Simulation summary

We ran DD-r²SCAN on Sb replacing La in hexagonal La2O3 (No. 164) (net magnetization 0 μB (q = 0), 1 μB (q = -1)) (remark: one charge is never the lowest (negative U); the host also self-traps holes; from an extrapolated curve; such barriers missed their lab check, and real ones can be far lower) and found that its Marcus capture barrier (hole capture at charge -1) is 1.09 eV.

When HfO2:Mg (Pca2₁, 6.25% cation-site substitution, 3.12% of O sites vacant for charge balance) ((111) film, 0% biaxial strain, Hf30Mg2O62 SQS cell, homogeneous polarization switching via the tetragonal phase) is calculated with GGA-PBEsol (remark: not checked against measurements; the tetragonal structure is distorted), the switching barrier is 44.4 meV per formula unit, the energy of the reversed state relative to the start, with the dopants left in place is 2.7 meV per formula unit and the spontaneous polarization (half the charge switched along c) is 46.9 μC/cm².